- AlCl3 on bare Ge(111)-(2×2) featuring adatoms and rest atoms, coverage 0.60 per nm², intact: r2SCAN+rVV10 shortest Al(adsorbate)-Ge(surface) bond length 2.50 Å, maximum adsorption-induced Al–Cl bond length change 0.071 Å